compound & symmetry & case & method & remark & result \\
\hline
a-GeSe₂ & - & one Kr atom, at one cell's lowest site, centred 3.57 Å from the nearest atom of the undisturbed glass, closest contact Kr to Se 3.72 Å & rev-vdW-DF2 on r2SCAN+rVV10 geometries & not checked against measurements; a learned potential made the glass & solution energy (relative to the free gas, negative if bound) -0.25 eV \\
hafnium monocarbide & Fm3̄m, no. 225 & substitutional lanthanum impurity at the hafnium site (La_Hf) & PBEsol on r2SCAN geometries & not checked against measurements & solution energy of La relative to bulk La and bulk Hf 5.08 eV \\
ZrC & Fm-3m & Ag on C's site, rich limits set by the pure elements or spontaneous vacancies, ignoring other compounds & RPBE on r2SCAN geometries & not checked against measurements & dissolution energy of Ag from bulk Ag (Zr-rich) 3.47 eV; dissolution energy of Ag from bulk Ag (C-rich) 4.34 eV \\
zirconium disilicide & Cmcm, no. 63 & substitutional lithium impurity at the silicon site (Li_Si), the lowest of the inequivalent sites, rich limits set by the pure elements or spontaneous vacancies, ignoring other compounds & PBEsol on r2SCAN geometries & not checked against measurements & dissolution energy of Li from bulk Li (Zr-rich) -0.63 eV; dissolution energy of Li from bulk Li (Si-rich) 0.51 eV \\
hafnium diboride & P6/mmm, no. 191 & substitutional silver impurity at the boron site (Ag_B), rich limits set by the pure elements or spontaneous vacancies, ignoring other compounds & PBEsol on r2SCAN geometries & not checked against measurements; may not be converged with the cell's size & dissolution energy of Ag from bulk Ag (Hf-rich) 4.25 eV; dissolution energy of Ag from bulk Ag (B-rich) 5.86 eV \\
ruthenium monosilicide & Pm3̄m, no. 221 & substitutional yttrium impurity at the ruthenium site (Y_Ru) & RPBE on r2SCAN geometries & not checked against measurements; may not be converged with the cell's size & solution energy of Y relative to bulk Y and bulk Ru 3.39 eV \\
trinickel aluminide & Pm3̄m, no. 221 & phosphorus interstitial defect (Pᵢ), most stable site, P next to 6 Ni, P taken from P2 gas & PBEsol on rescaled r2SCAN geometries & not checked against measurements; run without spin, though r2SCAN would give the crystal moments & heat of solution without zero-point correction -1.03 eV; heat of solution with the ZPE correction calculated in r2SCAN -0.97 eV \\
an extra Re atom in amorphous TiB2 & - & relaxed from the largest voids, mean over sites & PBEsol on r2SCAN geometries & not checked against measurements; a learned potential made the glass; the glass settled further at some sites & E_sol vs. bulk Re -0.50 eV \\
an extra Ge atom in amorphous Ta2N & - & relaxed from the largest voids, mean over sites & PBEsol on r2SCAN geometries & not checked against measurements; a learned potential made the glass; the glass settled further at some sites & E_sol vs. bulk Ge -0.59 eV \\
Ti_i in amorphous Si₄O₅N₂ & - & charge +3, Fermi level at mid-gap, mean over cells' lowest sites & r²SCAN & not checked against measurements; a learned potential made the glass & E_sol vs. bulk Ti 3.67 eV; solution energy relative to an isolated Ti atom -0.98 eV \\
an extra Ge atom in amorphous SiOₓ with x = 1.5 & - & charge 0, mean over cells' lowest sites & HSE06 on r2SCAN geometries & not checked against measurements; the glass is a bond-switching model & solution energy relative to an isolated Ge atom -1.58 eV \\
Ta₅N₆ & P6₃/mcm, no. 193 & substitutional iridium impurity at the nitrogen site (Ir_N) & r²SCAN & not checked against measurements; the ideal crystal is unstable in this method & defect formation energy of dissolved Ir, chemical potentials set by bulk Ir and N₂ 4.54 eV \\
tantalum disilicide & P6₂22, no. 180 & substitutional hafnium impurity at the silicon site (Hf_Si) & optB86b-vdW on r2SCAN geometries & not checked against measurements & solution energy of Hf relative to bulk Hf and bulk Si 1.67 eV \\
one excess Bi atom in hydrogenated a-SiN at 20 at.% H & - & charge +1, Fermi level at mid-gap, mean over cells' lowest sites & HSE06 on r2SCAN geometries & not checked against measurements; the glass is a bond-switching model; the guest binds to a flaw of the glass in some cells & solution energy relative to an isolated Bi atom 0.33 eV \\
additional tin atom in an a-C:H matrix with 36 atomic percent hydrogen & - & charge +2, Fermi level at mid-gap, mean over cells' lowest sites & PBEsol on r2SCAN geometries & not checked against measurements; the glass is a bond-switching model; charge or spin leaves the guest in some cells & E_sol vs. bulk Sn 4.74 eV; solution energy relative to an isolated Sn atom 1.18 eV \\
MoP & P-6m2 & Rh on P's site & PBEsol on r2SCAN geometries & not checked against measurements & solution energy of Rh relative to bulk Rh and bulk P 3.71 eV \\